First-principles data

amorphous In-Ga-Zn oxide (In:Ga:Zn = 5:1:6), In atom (bonded to 5 O and 1 H; to 5 O without the defect; 2.06 Å from the defect) at an O vacancy with one H 2.0 Å away (charge -1; as H on metal; the missing O was bonded to 1 In, 1 Ga and 1 Zn; the metals nearest to the vacant site are Zn at 1.6 Å, Ga at 1.7 Å, In at 2.3 Å, Zn at 3.4 Å and In at 3.4 Å) by HSE06 on r2SCAN geometries (remark: such values missed their lab check, which had only other elements; a learned potential made the glass; it may ionize in a larger cell; metals trap two of the electrons, and in HSE06 such forms are almost never as stable as charge +1) => quadrupole coupling C_Q of ¹¹⁵In -172 MHz
amorphous In-Zn oxide (In:Zn = 5:1), In atom (bonded to 6 O; 2.09 Å from the defect) at an O vacancy (charge +2; the missing O was bonded to 3 In; nearest metals In at 1.9 Å, In at 2.1 Å, In at 3.0 Å, In at 3.6 Å and In at 3.7 Å) by HSE06 on r2SCAN geometries (remark: such values missed their lab check, which had only other elements; a learned potential made the glass; includes a lasting rearrangement of the glass) => quadrupole coupling C_Q of ¹¹⁵In 186 MHz